crystal & space group & functional & result \\
\hline
LiCdMnCl₆ & P4₂nm & r2SCAN+U & first-neighbor distance r(Mn–Cl) 2.32 Å; first-neighbor distance r(Li–Cl) 2.44 Å; first-neighbor distance r(Cd–Cl) 2.52 Å \\
C₂₀H₁₄Te₂ & C2/c & r2SCAN+rVV10 & first-neighbor distance r(C–H) 1.08 Å; NN C–C separation 1.37 Å; first-neighbor distance r(C–Te) 2.13 Å \\